DFT results

Q: What does PBEsol + Boltzmann transport with a constant mean free path give for Ga1 Hf1 Pt1 [P-62c] (r2SCAN-optimized geometry) (remark: not checked against measurements)?
A: The orbital contribution to the transverse MR ratio (3-axis avg., B·λ = 100 T·nm) is 2.1 %, the orbital contribution to the transverse MR ratio (3-axis avg., B·λ = 1000 T·nm) is 65 %, the three-axis-averaged longitudinal orbital magnetoresistance at Bλ = 100 T·nm is 0.95 % and the three-axis-averaged longitudinal orbital magnetoresistance at Bλ = 1000 T·nm is 25 %.

Q: What does LAK on r²SCAN geometries give for a Ga atom (neighbours O at 1.83, 1.85, 1.85 and 1.94 Å; nearest metal Zn at 2.86 Å; 4.21 Å from the defect) at an O vacancy holding two H (charge +1; as H2; the missing O was bonded to 2 In and 1 Ga; nearest metals In at 2.1 Å, Ga at 2.3 Å, In at 3.0 Å, Ga at 3.7 Å and Ga at 3.8 Å) in amorphous form of InGaZnO4 (remark: a learned potential made the glass; it may ionize in a larger cell; this form is never the stable one in HSE06)?
A: The s-orbital spin population in the atom's PAW sphere is 0.006 electrons, the on-site p spin magnetisation within the PAW radius is 0.003 electrons and the d component of the site-projected spin magnetisation (PAW sphere) is 0.000 electrons.

Task: estimate the optB86b-vdW result for a 3-layer stack of GaSe in AbbA CaaC AbbA stacking (sites lettered from the bottom, anions in capitals) (remark: not checked against measurements).
Answer: separation of the closest atomic planes of layers 1 and 2 (numbered bottom to top) 3.219 Å and separation of the closest atomic planes of layers 2 and 3 (numbered bottom to top) 3.219 Å

Q: What does RPBE//rev-vdW-DF2 give for the reaction Mo(cyclo[CCHCHCHCH])(Cp)* → Mo(Cp)* + cyclo[CCHCHCHCH]* on Mo(111)?
A: The activation energy from the adsorbed reactant is 0.88 eV.

Task: estimate the HSE06 result for an aluminum-on-nitrogen antisite in wurtzite aluminum nitride (charge +3, spin 1/2, about C1 symmetry, nucleus: N with 4 Al at 1.87 to 1.92 Å, 2.8 Å from the atom with the most spin) (remark: this charge is never the stable one).
Answer: principal component of A(¹⁴N) with the smallest absolute value 18.1 MHz, ¹⁴N HFC principal value Aii (second largest in magnitude) 18.2 MHz, ¹⁴N hyperfine A-tensor eigenvalue with the largest absolute value 26.8 MHz and core-polarization contribution to the ¹⁴N isotropic hyperfine coupling constant -2.48 MHz

Task: estimate the PW6B95-D3(BJ)//ωB97X-D3(BJ) result for the exit-channel complex of the gas-phase MoCl4 + Al(CH3)3 → Mo(CH3)Cl3 + Al(CH3)2Cl ligand exchange (total spin 1) (remark: not checked against measurements).
Answer: ΔH(298 K) relative to separated reactants -146.2 kJ/mol

Q: What does HSE06 on r²SCAN geometries give for an H atom (of a hydroxyl; nearest O at 0.975 and 2.03 Å; its O has In at 2.22 Å (which has 6 O), In at 2.26 Å (6 O), In at 2.60 Å (7 O)) at interstitial H (charge +1; as a hydroxyl; nearest metals In at 2.6 Å, In at 2.7 Å, In at 2.8 Å, Ga at 2.9 Å and In at 3.5 Å) in amorphous In-Ga mixed oxide with a molar In-to-Ga ratio of 3:1 (remark: such values missed their lab check, which had only other elements; a learned potential made the glass)?
A: The quadrupolar coupling C_Q(²H) is 0.273 MHz and the EFG asymmetry parameter η is 0.02.

Task: estimate the DD-PBE0 on HSE06 geometries result for tin-site titanium in rutile tin dioxide (charge +1, spin 1/2, about C2v symmetry, nucleus: O with 2 Sn at 2.20 Å and 1 Ti at 2.21 Å, with the most spin).
Answer: isotropic hyperfine parameter a for ¹⁷O -51.2 MHz, axial component of the ¹⁷O hyperfine tensor, (A∥ − A_iso)/2 -130 MHz, eQV_zz/h at the ¹⁷O nucleus -13.2 MHz and spin-up minus spin-down electron count in the atom's Voronoi cell 0.887 electrons

Q: What does RPBE-D3//r²SCAN+rVV10 give for ZnEt2 adsorbed on bare α-MoO3(010) (adsorbed as the whole molecule, 0.77 per square nanometre) (remark: not checked against measurements; the program warned about an electronic state; the gap nearly closes, so it's sensitive to the cell and method; at best metastable, as a reacted form is lower in r2SCAN+rVV10)?
A: The electronic adsorption energy ΔE_ads, exothermic negative is -0.56 eV.

Q: What does LDA give for dual cation-doped m-Hf0.5Zr0.5O2 (P21/c) with Al on 6.25% and Sc on 6.25% of cation sites and charge-compensating vacancies on 3.12% of O sites (fully relaxed, single Hf14Zr14Al2Sc2O62 SQS)?
A: The direction-averaged clamped-strain static permittivity is 18.1, the smallest principal value of εr^S (static) is 15.3, the intermediate principal component of the static permittivity tensor (clamped) is 18.5 and the largest eigenvalue of the static dielectric tensor at fixed strain is 20.5.

Q: What does transition-state theory on r²SCAN-D4//PBE0-D3(BJ) with Lindemann falloff give for the gas-phase reaction Ni(CH2CHCH2)Cp → NiHCp + CH2CCH2 (remark: the same calculation in ωB97M-V missed its lab check on main-group rates; the saddle lies below the separated products; a bond opens before this saddle, over an unknown barrier; the products need a change of spin)?
A: The log10 of an upper bound on the rate constant in s⁻¹ at 300 °C, in 100 Pa of N2 is -6.8.

Task: estimate the RPBE//rev-vdW-DF2 result for WBr4 adsorbed on W(110) (remark: the same calculation in rev-vdW-DF2 missed its lab check; some starts fell apart, so it may be short-lived).
Answer: adsorbate binding energy (negative = attractive) -3.65 eV and formation energy relative to W(s), HBr(g) and H2(g) -3.96 eV

Q: What does RPBE//r²SCAN+rVV10 give for the reaction Ga* + 3 F* + 2 Al(CH3)3(g) → GaF(CH3)2(g) + 2 AlF(CH3)2(g) at the added Ga atom (originally bonded to 6 F) on GaF3(01-12) with one added GaF3 unit (2.01 nm² cell) (remark: r2SCAN+rVV10 missed its lab check on which materials etch)?
A: The overall reaction energy per atom removed is -1.66 eV.

Q: What does RPBE ΔSCF on r²SCAN+rVV10 geometries give for a Si atom (bonded to N and 3 C) of gaseous aminotrimethylsilane (SiMe3(NH2)) (molecule in vacuo)?
A: The Si 2p3/2 BE (vs. E_vac, one-point calibration to experiment) is 105.96 eV and the Si 2p3/2 BE shift from Si with 4 bonded H neighbors in SiH4 vapor is -1.14 eV.

Task: estimate the rev-vdW-DF2 result for CH2CHC(O)CHCC(ads) → CHCHC(O)CHCC(ads) + H(ads) on the Rh(211) surface (remark: not checked against measurements).
Answer: ΔE of reaction with adsorbates at infinite separation 0.11 eV

Q: What does HSE06 on r²SCAN geometries give for an O atom (bonded to 2 In and 2 Zn; 2.70 Å from the defect) at an O vacancy (charge 0; the missing O was bonded to 3 In; nearest metals In at 1.8 Å, In at 1.9 Å, In at 2.5 Å, In at 3.2 Å and Zn at 3.5 Å) in amorphous In-Ga-Zn-O (In:Ga:Zn = 2:1:2) (remark: such values missed their lab check; a learned potential made the glass)?
A: The ¹⁷O C_Q is -1.99 MHz.